Simulation summary

PBEsol predicts that tetragonal Ga5AsSb4(100) surface (I-4) (19.0 Å slab) has an average nearest-neighbor distance ⟨dNN⟩ of 2.581 angstrom, a distance between the top and bottom atomic planes of the slab of 18.07 angstrom and a minimum nearest-neighbour distance of 2.463 angstrom.
r2SCAN gives the (010) surface of Sr2PdO3 (Immm) (7.9 Å film) an average nearest-neighbor distance ⟨dNN⟩ of 2.169 angstrom, a distance between the top and bottom atomic planes of the slab of 6.326 angstrom and a minimum nearest-neighbour distance of 1.973 angstrom.
PBEsol predicts that orthorhombic NiFe3(010) surface (Cmmm) (5.8 Å slab) has an average nearest-neighbor distance ⟨dNN⟩ of 2.406 angstrom, a distance between the top and bottom atomic planes of the slab of 3.943 angstrom and a minimum nearest-neighbour distance of 2.359 angstrom.
PBEsol gives orthorhombic MoW2(010) surface (Fmmm) (11.1 Å slab) an average nearest-neighbor distance ⟨dNN⟩ of 2.667 angstrom, a distance between the top and bottom atomic planes of the slab of 8.746 angstrom and a minimum nearest-neighbour distance of 2.645 angstrom.
PBEsol gives a slab model of the (100) surface of NbTiO4 (thickness ≈ 13 Å, indexed as {110} in the underlying tetragonal cell, S substituted for the outermost O) an average nearest-neighbor distance ⟨dNN⟩ of 1.971 angstrom, a height difference Δz between the highest and lowest atoms of 14.07 angstrom and a minimum distance d_min from a substitution site to any atom in the rest of the slab of 2.283 angstrom.
PBEsol gives tetragonal AlNiCoTi(110) surface (P4mm) (8.3 Å slab) an average nearest-neighbor distance ⟨dNN⟩ of 2.423 angstrom, a distance between the top and bottom atomic planes of the slab of 6.407 angstrom and a minimum nearest-neighbour distance of 2.297 angstrom.
PBEsol predicts that a slab model of the (001) surface of TaB (about 8 Å thick, with tungsten in place of the outermost tantalum) has an average nearest-neighbor distance ⟨dNN⟩ of 2.053 angstrom, a height difference Δz between the highest and lowest atoms of 6.119 angstrom and a minimum distance d_min from a substitution site to any atom in the rest of the slab of 2.267 angstrom.
PBE predicts that the (010) surface of Hf2ZrCN2 (Imm2) (4.6 Å film) has an average nearest-neighbor distance ⟨dNN⟩ of 2.220 angstrom, a distance between the top and bottom atomic planes of the slab of 2.401 angstrom and a minimum nearest-neighbour distance of 2.186 angstrom.